First-principles data

[r2SCAN] Ca5Ni3 [I4/mcm]: bulk elastic modulus = 38 GPa
[r2SCAN] Ti8Sn2C3N3 [P-3m1]: formation energy = -1.23 eV atom⁻¹
[r2SCAN] Mg2Cu2Ga3 [C2/m]: hyperbolic bandwidth = 0.00 eV, mean imaginary part of the interband dielectric function from 800 to 2500 nm = 42
[HSE06] Rb3Fe2Cl8 [C2/m]: maximum absolute local magnetic moment on Fe (atomic-sphere integration) = 3.75 Bohr magnetons
[r2SCAN] SrYb2O4 [Pnma]: formation energy relative to the convex hull = 0.0 meV/atom, crystal binding energy relative to isolated atoms = 5.81 eV atom⁻¹, density = 8.42 g/cm^3, formation energy E_f calculated with spin–orbit coupling (SOC) = -3.383 eV atom⁻¹; vs experiment: density = 8.42 g/cm³ (CaFe2O4 type, X-ray density, X-ray diffraction)
[r2SCAN+rVV10] CaMgBi2 [I4/mmm]: real part ε1 of the complex permittivity for 633 nm light = 11, imaginary permittivity ε″ at 633 nm = 5.1
[HSE06] CsNa2Cu3P2 [R-3m]: computed VBM–CBM gap = 1.13 eV
[r2SCAN] tetragonal zircon BiVO4 [I41/amd]: single-crystal elastic constant C11 = 206 GPa, single-crystal elastic constant C12 = 46.4 GPa, single-crystal elastic constant C13 = 91.3 GPa, single-crystal elastic constant C33 = 288 GPa, single-crystal elastic constant C44 = 37.9 GPa, single-crystal elastic constant C66 = 9.6 GPa
[r2SCAN+rVV10] BaPdTe [P-6m2]: ab-plane effective electron mass = 0.44 mₑ, electron effective mass along the c axis = 1.3 mₑ
[HSE06] Ag3NiF7 [C2/m]: computed Eg (direct) = 1.17 eV
[r2SCAN] Li2Tl2US4 [C2/m]: electron effective mass = 2.60 mₑ
[r2SCAN+U] NaPbMoF6 [P-31c]: cell volume per atom = 16.0 Å^3/atom